First-principles data

Calculations on a surface O atom (bonded to Ga, Zn and In, and to Zn of the adsorbate; 1.9 Å below the adsorbate-free surface's top heavy atom) beside intact adsorbed ZnCl2 on bare a-InGaZnO4 (surface coverage 0.86 nm⁻²) with r²SCAN+rVV10 (remark: one small patch, and a learned potential made the glass) yield an interatomic distance between bonded O and Ga atoms of 1.89 Å, an interatomic distance between bonded O and Zn atoms of 2.01 Å, an interatomic distance between bonded O and In atoms of 2.25 Å and a substrate–adsorbate bond distance d(O–Zn) of 2.07 Å.